Computed values

| Crystal | Case | Theory | Number of surviving N vacancies | Number of surviving Si vacancies | Number of displaced atoms remaining (interstitial, off-site or antisite) | Number of same-species replacements | Final PKA displacement [Å] |
|---|---|---|---|---|---|---|---|
| Si3N4 | recoiling N atom, β-Si3N4 structure, on a threefold axis, bonded to 3 Si, 182-atom cell at 0 K, kicked along [-0.17 -0.01 0.19 -1], 70° from pointing at a bonded neighbour, on a line that passes 1.2 Å from the N atom 3.8 Å ahead, one trajectory after a recoil of 15.7 eV | r2SCAN molecular dynamics | 1 | 0.00 | 2 | 1 | 2.8 |